[HSE06+SOC] Sc2CaSe4 (space group P2/m), hole-type charge carriers: peak relaxation-time-normalized power factor at 300 K with S at least 100 μV K⁻¹ in absolute value = 3.2 ×10¹⁰ W/(m K² s), peak relaxation-time-normalized power factor at 600 K with S at least 100 μV K⁻¹ in absolute value = 13 ×10¹⁰ W/(m K² s)
[r²SCAN+SOC] CaSrBa2Sb2O (space group Immm), hole-type charge carriers (remark: The undoped crystal's own electrons and holes change the coefficient by 10 μV/K or more up to 10¹⁹ per cm³ at 900 K, and the second set's often at heavier doping and lower temperature too. Those values hang on the gap, and on giving electrons and holes the same relaxation time. r2SCAN usually makes a gap too narrow. HSE06 gives these bands a gap of 0.76 eV): maximum PF/τ at 300 K = 4.5 ×10¹⁰ W/(m K² s), maximum PF/τ at 600 K = 9.8 ×10¹⁰ W/(m K² s), maximum PF/τ at 900 K = 14 ×10¹⁰ W/(m K² s)
[r²SCAN+SOC] Y3Ag3TiS8 (space group R-3m), electrons (remark: The undoped crystal's own electrons and holes change the coefficient by 10 μV/K or more up to 10¹⁸ per cm³ at 600 K and up to 10¹⁹ at 900 K, and the second set's often at heavier doping and lower temperature too. Those values, of which some even have their sign reversed, hang on the gap, and on giving electrons and holes the same relaxation time. r2SCAN usually makes a gap too narrow. HSE06 gives these bands a gap of 1.70 eV): maximum PF/τ at 300 K = 20 ×10¹⁰ W/(m K² s), maximum PF/τ at 600 K = 24 ×10¹⁰ W/(m K² s), maximum PF/τ at 900 K = 23 ×10¹⁰ W/(m K² s)
[r²SCAN+SOC] β-AlAgO2, hole-type charge carriers (remark: The undoped crystal's own electrons and holes change the coefficient by 10 μV/K or more up to 10¹⁸ per cm³ at 900 K, and the second set's often at heavier doping and lower temperature too. Those values hang on the gap, and on giving electrons and holes the same relaxation time. r2SCAN usually makes a gap too narrow. HSE06 gives these bands a gap of 2.35 eV): maximum PF/τ at 300 K = 11 ×10¹⁰ W/(m K² s), maximum PF/τ at 600 K = 17 ×10¹⁰ W/(m K² s), maximum PF/τ at 900 K = 17 ×10¹⁰ W/(m K² s)
[r²SCAN+SOC] Ag4CaF6 (space group P1), hole-type charge carriers (remark: The undoped crystal's own electrons and holes change the coefficient by 10 μV/K or more up to 10¹⁸ per cm³ at 600 K and up to 10¹⁹ at 900 K, and the second set's often at heavier doping and lower temperature too. Those values, of which some even have their sign reversed, hang on the gap, and on giving electrons and holes the same relaxation time. r2SCAN usually makes a gap too narrow. HSE06 gives these bands a gap of 2.35 eV; The holes are so heavy that they may hop rather than move in bands, which the calculation assumes): maximum PF/τ at 300 K = 8.1 ×10¹⁰ W/(m K² s), maximum PF/τ at 600 K = 7.0 ×10¹⁰ W/(m K² s), maximum PF/τ at 900 K = 6.3 ×10¹⁰ W/(m K² s)
[r²SCAN+SOC] SnTiO3 (space group P21/m), conduction electrons: maximum PF/τ at 300 K = 11 ×10¹⁰ W/(m K² s), maximum PF/τ at 600 K = 25 ×10¹⁰ W/(m K² s), maximum PF/τ at 900 K = 29 ×10¹⁰ W/(m K² s)
[r²SCAN+SOC] MoO3 (space group R3c), hole-type charge carriers: maximum PF/τ at 300 K = 40 ×10¹⁰ W/(m K² s), maximum PF/τ at 600 K = 67 ×10¹⁰ W/(m K² s), maximum PF/τ at 900 K = 77 ×10¹⁰ W/(m K² s)
[r²SCAN+SOC] InSbTe3 (space group P21/m), hole-type charge carriers (remark: The undoped crystal's own electrons and holes change the coefficient by 10 μV/K or more up to 10²⁰ per cm³ at 300 K, up to 10²¹ at 600 K and up to 10²¹ at 900 K, and the second set's often at heavier doping and lower temperature too. Those values, of which some even have their sign reversed, hang on the overlap, and on giving electrons and holes the same relaxation time. r2SCAN can close a real gap. HSE06 gives these bands no gap): maximum PF/τ at 300 K = 9.2 ×10¹⁰ W/(m K² s), maximum PF/τ at 600 K = 16 ×10¹⁰ W/(m K² s), maximum PF/τ at 900 K = 16 ×10¹⁰ W/(m K² s)